1. L21 GaIr<sub>2</sub>Mn: MACE-MPA-0 (machine-learned potential) shear modulus (Hill average) 67.41 GPa, Young's modulus (Hill average) 184.7 GPa, elastic constant C11 268.4 GPa, elastic constant C12 221.0 GPa, elastic constant C44 131.3 GPa, Poisson's ratio (Hill average) 0.370
2. hexagonal AlHf<sub>4</sub>C<sub>3</sub> [P6<sub>3</sub>/mmc], in the Hf<sub>4</sub>InC<sub>3</sub> lattice: r2SCAN reflectance at 589 nm 50.52 %, refractive index at 589 nm 3.320, extinction coefficient at 589 nm 2.860, refractive index at 193 nm 1.919, extinction coefficient at 193 nm 1.791